Crystal	Symmetry	System	Functional	Remark	Result
Sr2SbTaO6	R-3	pressure: 6 GPa	GW (G0W0@PBEsol)	-	calculated direct band gap 2.144 eV
zinc hexafluorotitanate	P-31c	-	DFT-PBEsol	-	compression modulus 30 GPa
Al6BAs7	R3m	-	PET-OMat-S (machine-learned potential)	-	volume per atom 22.2 Å³/atom
Rh5Ni	P-3m1	-	DFT-PBEsol	-	magnetic moment per atom 0.11 Bohr magnetons per atom
SnIn4Te7	P-3m1	on the lattice of SnSb4Te7	vdW-DF2	-	DOS within ~0.4 eV of EF 0.531 states/eV per atom
C2I4O2Pt2	C2/c	(001) plane strained biaxially by -0.75%	r2SCAN+D3(BJ)	doubtful	hole conductivity effective mass (directional harmonic mean) 2.007 m_0
Ag2Ir5	I4/mmm	-	DFT-HSE06	-	volume per atom 14.9 Å³/atom
Pt2NiIrAl6	P3m1	-	DFT-r2SCAN	-	volume per atom 15.3 Å³/atom